Simulation summary

- Ta2BiS7 [P-1]: r2SCAN+rVV10 cell volume per atom 20.4 Å^3/atom
- LiPtSb [P63/mmc]: DFT (LDA) ΔEf -0.62 eV atom⁻¹
- Zn2N [R-3m]: PET-MAD, harmonic, on a structure that the potential relaxed and DFT didn't lowest zone-center optical phonon frequency (MLIP, imaginary shown as negative) 72 1/cm, ML-potential frequency of the top Gamma-point phonon excluding the LO shift 572 1/cm, phonon ω_min over cell-doubling q (ML potential, < 0 if imaginary) 25 1/cm, MLIP maximum phonon frequency 610 1/cm, average vibrational frequency calculated with a machine-learned force field 264 1/cm, MLIP ratio of the top to the bottom of the first phonon gap (1 if gapless) 1.08
- B-V2O5 [C2/c]: r2SCAN+U crystallographic density Dx 4.23 g/cm^3, energy relative to the most stable decomposition products 46 meV per atom; vs experimental value: V2O5 (Pmmn): density 3.4 g/cm³ (given as relative density)